formula, system, functional, remark, ¹⁷O NMR quadrupolar coupling parameter C_Q [MHz]
underdense amorphous InGaZnO4 of density 4.75 g/cm³, "O atom (bonded to 1 In and 2 Ga; 3.24 Å from the defect) at an O vacancy (charge 0; the missing O was bonded to 1 In and 1 Ga; nearest metals In at 1.6 Å, Ga at 1.6 Å, In at 3.2 Å, Zn at 3.6 Å and Ga at 3.8 Å)", LAK on r²SCAN geometries, such values missed their lab check; a learned potential made the glass, 4.83